Formula	Symmetry	System	Functional	Remark	Result
tetragonal ordered ZnSe0.5S0.5	#115	1:1 superlattice	hybrid DFT (HSE06)	-	atomic volume 21.5 Å³/atom
hexagonal Ir2GaSn intermetallic	#187	-	PET-OMat-S (machine-learned potential)	-	Hill shear modulus 46.28 GPa; polycrystalline Young's modulus (Hill) 126.1 GPa; elastic stiffness coefficient c11 170.9 GPa; elastic stiffness coefficient c12 133.3 GPa; elastic stiffness coefficient c13 125.6 GPa; elastic stiffness coefficient c33 292.1 GPa
orthorhombic Ta3FeNi intermetallic	#67	2:2 superlattice	DFT (r2SCAN)	-	atomic volume 15.3 Å³/atom
tetragonal Cu3FeSe2S2	#111	2:2 superlattice	DFT (PBEsol)	-	computed bandgap 0.00 eV
Mg2Au4AlGa	P-3m1	1 + 1 superlattice	PET-OMAD-S (machine-learned potential)	-	Hill shear modulus 39.63 GPa; polycrystalline Young's modulus (Hill) 105.4 GPa; highest zone-center phonon frequency of the computed cell 279.6 cm-1; Poisson's ratio (Voigt–Reuss–Hill average) 0.330; longitudinal sound velocity v_l (polycrystalline) 3.775 km/s; transverse wave speed c_T in a polycrystalline solid 1.903 km/s
Ce2CuAgO2S2	P21/m	2 + 2 superlattice	DFT (r2SCAN)	-	electronic density of states near the Fermi level (within about 0.4 eV) 0.745 states/eV per atom; spin polarization near the Fermi level 81.71 %; maximum site-projected spin moment 0.828 μB
TaMoRh2	P4/mmm	2 + 2 superlattice	DFT (r2SCAN)	-	atomic volume 15.1 Å³/atom
HfVNi2Ge2	Pmm2	2 + 2 superlattice	DFT (PBEsol)	-	optical reflectance for 589 nm light 49.11 %; index of refraction n for 589 nm light 3.649; k at 589 nm 2.659; index of refraction n for 193 nm light 1.708; k at 193 nm 2.329
trigonal CaMgZn2O2S2	#156	1:1 superlattice	SevenNet-0 (machine-learned potential)	-	atomic volume 16.5 Å³/atom
tetragonal AuCuAgS2 (gold copper silver sulfide)	#123	1:1 superlattice	AM05	doubtful: it includes the strain energy of another functional's geometry	heat of formation 0.07 eV per atom
monoclinic Ni4In3Sn3 intermetallic	#10	1:1 superlattice	DFT (r2SCAN)	-	heat of formation -0.12 eV per atom
RbAlP	C2/m	-	DFT (r2SCAN)	-	harmonic mean of the directional hole effective masses 0.484 m₀